Computed values

Calculations on ZrCuLa3S7 (space group P6_3, No. 173) ((10-10) plane strained biaxially by -1.2%) with HSE06 yield a calculated E_g^dir of 2.892 eV, a reciprocal of the direction-averaged inverse hole effective mass of 1.144 m₀, a total energy per atom referenced to zero strain of 1.766 meV/atom and a half-trace of the in-plane stress tensor (compression negative) of -0.996 GPa. Calculations on Sn4CuAuPd4 (space group Pm, No. 6) (uniaxial strain ε = +2.4% along [010]) with r²SCAN yield a calculated E_g of 0.0 eV. Calculations on Zn2Pb3Te5 (space group Cm, No. 8) with r²SCAN yield an electron effective mass of 0.25 m₀. Calculations on tetrabromomethane (CBr4) (space group I-42m, No. 121) (at p = 1 GPa) with HSE06+D3 yield a relative change in volume ΔV/V_0 of -13.98 %.